First-principles data

r²SCAN+rVV10 and r²SCAN run on Ge2SeS (P21/m) finished: frequency of the most intense IR-active phonon = 218 cm^-1, IIR of the strongest band = 377 km/mol, total integrated IR intensity = 1602 km/mol, highest polar LO phonon frequency = 317 cm^-1
r²SCAN+U and HSE06 run on aluminum chromium fluoride AlCrF6 (R-3, #148) finished: frequency of the most intense IR-active phonon = 592 cm^-1, IIR of the strongest band = 1352 km/mol, total integrated IR intensity = 3182 km/mol, highest polar LO phonon frequency = 767 cm^-1
DFT-r2SCAN run on sodium gold oxide NaAuO2 (Cmcm, #63) finished: frequency of the most intense IR-active phonon = 557 cm^-1, IIR of the strongest band = 1078 km/mol, total integrated IR intensity = 1616 km/mol, highest polar LO phonon frequency = 690 cm^-1
DFT-r2SCAN run on PbYCuS3 (Pnma) finished: frequency of the most intense IR-active phonon = 182 cm^-1, IIR of the strongest band = 817 km/mol, total integrated IR intensity = 3248 km/mol, highest polar LO phonon frequency = 306 cm^-1
DFT-r2SCAN run on Li3N (P6/mmm) finished: frequency of the most intense IR-active phonon = 432 cm^-1, IIR of the strongest band = 1235 km/mol, total integrated IR intensity = 2163 km/mol, highest polar LO phonon frequency = 745 cm^-1
DFT-r2SCAN run on La4Cu4O4Se3S (P4mm) finished: frequency of the most intense IR-active phonon = 304 cm^-1, IIR of the strongest band = 5388 km/mol, total integrated IR intensity = 10791 km/mol, highest polar LO phonon frequency = 545 cm^-1
DFT-r2SCAN run on BiOSe (I4/mmm, #139) finished: frequency of the most intense IR-active phonon = 212 cm^-1, IIR of the strongest band = 1789 km/mol, total integrated IR intensity = 3414 km/mol, highest polar LO phonon frequency = 476 cm^-1
r²SCAN+rVV10 and r²SCAN run on CH3O3PSn (P21/c, #14) finished: frequency of the most intense IR-active phonon = 1011 cm^-1, IIR of the strongest band = 1018 km/mol, total integrated IR intensity = 4091 km/mol, highest polar LO phonon frequency = 3118 cm^-1
DFT-r2SCAN run on Ga2Si2O7 (P21/c, #14) finished: frequency of the most intense IR-active phonon = 836 cm^-1, IIR of the strongest band = 1799 km/mol, total integrated IR intensity = 8270 km/mol, highest polar LO phonon frequency = 1237 cm^-1
DFT-r2SCAN run on α-P3N5 (C2/c, #15) finished: frequency of the most intense IR-active phonon = 1406 cm^-1, IIR of the strongest band = 1896 km/mol, total integrated IR intensity = 14210 km/mol, highest polar LO phonon frequency = 1537 cm^-1
DFT-r2SCAN run on lutetium bismuth oxide LuBiO3 (R-3, #148) finished: frequency of the most intense IR-active phonon = 240 cm^-1, IIR of the strongest band = 2413 km/mol, total integrated IR intensity = 4928 km/mol, highest polar LO phonon frequency = 608 cm^-1
r²SCAN+rVV10 and r²SCAN run on GeOSe (P21/c) finished: frequency of the most intense IR-active phonon = 792 cm^-1, IIR of the strongest band = 545 km/mol, total integrated IR intensity = 1587 km/mol, highest polar LO phonon frequency = 926 cm^-1
DFT-r2SCAN run on LaCO (C2/m, #12) finished: frequency of the most intense IR-active phonon = 244 cm^-1, IIR of the strongest band = 414 km/mol, total integrated IR intensity = 2089 km/mol, highest polar LO phonon frequency = 526 cm^-1
DFT-r2SCAN run on ZnS (P3m1) finished: frequency of the most intense IR-active phonon = 273 cm^-1, IIR of the strongest band = 337 km/mol, total integrated IR intensity = 536 km/mol, highest polar LO phonon frequency = 343 cm^-1; vs observed: ZnS (zincblende, F-43m): zone-centre LO phonon = 349 cm⁻¹ (300 K)
DFT-r2SCAN run on potassium terbium copper sulfide KTb2CuS4 (Cmcm, #63) finished: frequency of the most intense IR-active phonon = 188 cm^-1, IIR of the strongest band = 1024 km/mol, total integrated IR intensity = 3036 km/mol, highest polar LO phonon frequency = 334 cm^-1
DFT-r2SCAN run on Ca8N4Se (F-43m, #216) finished: frequency of the most intense IR-active phonon = 318 cm^-1, IIR of the strongest band = 9012 km/mol, total integrated IR intensity = 11682 km/mol, highest polar LO phonon frequency = 458 cm^-1